Simulation summary

half-Heusler HfPtGe (F-43m), +1.6% biaxial strain in the (111) plane
functional: HSE06
calculated direct gap E<sub>g</sub>,dir: 1.696 eV

AsCaCu (P6<sub>3</sub>/mmc)
functional: HSE06
calculated direct gap E<sub>g</sub>,dir: 1.191 eV